Calculated properties

At the r2SCAN-D4//ωB97X-D3(BJ) level, the gas-phase dissociative electron attachment e⁻ + MoCp2Me → MoCp2⁻ + CH3 (remark: not checked against measurements) shows a thermodynamic threshold energy at 0 K of 1.17 eV.
At the ωB97M-V//ωB97X-D3(BJ) level, the gas-phase dissociative electron attachment e⁻ + SiF3(OEt) → SiF3 + OEt⁻ (remark: not checked against measurements) shows a thermodynamic threshold energy at 0 K of 3.84 eV.
According to B2GP-PLYP-D3(BJ)//ωB97X-D3(BJ), the gas-phase dissociative electron attachment e⁻ + AlH3(OMe2) → AlH3⁻ + Me2O (remark: not checked against measurements) has a thermodynamic threshold energy at 0 K of 0.70 eV.
According to B2GP-PLYP-D3(BJ)//ωB97X-D3(BJ), the ionizing collision of an electron with a free ScOBr molecule producing ScO + Br⁺ + 2e (remark: not checked against measurements) has a thermodynamic threshold energy at 0 K of 15.81 eV.
According to CCSD(T)//ωB97X-D3(BJ), the gas-phase electron-impact dissociative ionization e + ClO<sub>3</sub> → ClO<sub>2</sub>⁺ + O + 2e (remark: not checked against measurements) has a thermodynamic threshold energy at 0 K of 11.84 eV.
At the B2GP-PLYP-D3(BJ)//ωB97X-D3(BJ) level, the gas-phase electron-impact dissociative ionization e + CH<sub>2</sub>I → CH<sub>2</sub>⁺ + I + 2e (remark: not checked against measurements) shows a thermodynamic threshold energy at 0 K of 12.99 eV.
At the B2GP-PLYP-D3(BJ)//ωB97X-D3(BJ) level, the gas-phase dissociative ionization e⁻ + GaMe2(GeH3) → GaMe2⁺ + GeH3 + 2 e⁻ (remark: not checked against measurements) shows a thermodynamic threshold energy at 0 K of 8.81 eV.
At the ωB97M-V//ωB97X-D3(BJ) level, the gas-phase dissociative electron attachment e⁻ + WO(OMe) → W(OMe) + O⁻ (remark: not checked against measurements; a ground state's spin is unsure) shows a thermodynamic threshold energy at 0 K of 6.00 eV.
At the ωB97M-V//ωB97X-D3(BJ) level, O⁻ formation from gaseous PO<sub>2</sub>(OH) by electron-induced ion-pair dissociation, leaving PO(OH)⁺ (remark: not checked against measurements) shows a thermodynamic threshold energy at 0 K of 14.35 eV.
According to ωB97M-V//ωB97X-D3(BJ), the gas-phase dissociative electron attachment e⁻ + TeMe(NHMe) → TeMe⁻ + NHMe (remark: not checked against measurements) has a thermodynamic threshold energy at 0 K of 0.28 eV.
At the CCSD(T)//ωB97X-D3(BJ) level, the gas-phase dissociative ionization e⁻ + SbEt3 → SbEt2 + C2H5⁺ + 2 e⁻ (remark: not checked against measurements) shows a thermodynamic threshold energy at 0 K of 10.47 eV.
At the B2GP-PLYP-D3(BJ)//ωB97X-D3(BJ) level, the gas-phase dissociative electron attachment e⁻ + Si(NMe2)3(OMe) → Si(NMe2)2(OMe) + NMe2⁻ (remark: not checked against measurements) shows a thermodynamic threshold energy at 0 K of 3.80 eV.
According to ωB97M-V//ωB97X-D3(BJ), the gas-phase dissociative ionization e⁻ + ZrF4(NCMe) → ZrF4 + MeCN⁺ + 2 e⁻ (NCMe: acetonitrile) (remark: not checked against measurements) has a thermodynamic threshold energy at 0 K of 12.62 eV.
At the ωB97M-V//ωB97X-D3(BJ) level, the gas-phase ion-pair formation e⁻ + IrCp(PF3) → IrCp⁺ + PF3⁻ + e⁻ (remark: not checked against measurements; a ground state's spin is unsure) shows a thermodynamic threshold energy at 0 K of 9.51 eV.
At the B2GP-PLYP-D3(BJ)//ωB97X-D3(BJ) level, the gas-phase dissociative electron attachment e⁻ + SiMe2(SiMe3) → SiMe2⁻ + SiMe3 (remark: not checked against measurements) shows a thermodynamic threshold energy at 0 K of 2.00 eV.
According to r2SCAN-D4//ωB97X-D3(BJ), the gas-phase dissociative electron attachment e⁻ + LaCl2(SMe) → LaCl2⁻ + SMe (remark: not checked against measurements) has a thermodynamic threshold energy at 0 K of 2.42 eV.